DFT results

monoclinic gallium oxide, Zr_{Ga}-O_{i} pair, charge 0, spin 1/2, on the Ga site with 6 O at a mean 2.00 Å, about C1 symmetry, nucleus: Ga with 4 O at 1.83 to 1.89 Å, 2.38 Å from the atom with the most spin
functional: PBEsol on HSE06 geometries
remark: this charge is never the stable one
⁶⁹Ga quadrupole coupling constant: 26.4 MHz
Voronoi atomic spin population ρ: -0.004 electrons